Computed values

Q: What does HSE12s give for GdAgO2 [R-3m]?
A: The cell volume per atom is 17.2 Å^3/atom.

Q: What does r²SCAN+D3(BJ)-ATM give for orthorhombic BeSiN2 (at 10 GPa)?
A: The mean electronic dielectric constant ε_∞ is 4.246 and the mean long-wavelength refractive index is 2.061.

Q: What does DFT-r2SCAN give for ordered PbCdS1.5Se0.5 [R-3m] (+3.6% shear strain between [1-100] and [0001]) (remark: without LO-TO splitting)?
A: The ω_max(Γ) is 253 1/cm.

Task: estimate the vdW-DF2 result for GaB2N2P [I-4m2] (remark: without LO-TO splitting).
Answer: ω_max(Γ) 883 1/cm

Task: estimate the SevenNet-l3i5 (machine-learned potential) result for LaPdAu2 [R3m].
Answer: K_0 80 GPa

Task: estimate the PET-OMAD-S (machine-learned potential) result for α-CdSO4.
Answer: K_0 59 GPa

Task: estimate the DFT (LDA) result for PdNi3Si2 [P4mm].
Answer: formation energy -0.63 eV atom⁻¹

Task: estimate the DFT-PBEsol result for VPtGa [P63/mmc] (remark: not the ground state; doubtful).
Answer: cell volume per atom 14.1 Å^3/atom

Task: estimate the DFT-PBEsol result for Ru2CuNi [P4mm] (on the lattice of Ru2PtNi).
Answer: phonon-limited basal-plane resistivity at 300 K 14.82 μΩ cm, phonon resistivity ρ_ph parallel to c at T = 300 K 22.38 μΩ cm, electron-phonon mass enhancement parameter λ 0.452 and electronic mean free path ℓ at 300 K 4.415 nm

Task: estimate the rVV10 result for SrPb3O4 [I4mm].
Answer: electron band mass 0.46 mₑ

Q: What does PET-OMAD-S+D3(BJ) (machine-learned potential) give for KLi2As [Pmmn]?
A: The average κ_L at 300 K is 2.159 W/(m·K) and the isotropic average of the lattice thermal conductivity tensor at 300 K in the absence of isotopic disorder is 2.182 W/(m·K).

Q: What does DFT-r2SCAN give for GaAl6P6As [R3m]?
A: The cell volume per atom is 20.8 Å^3/atom.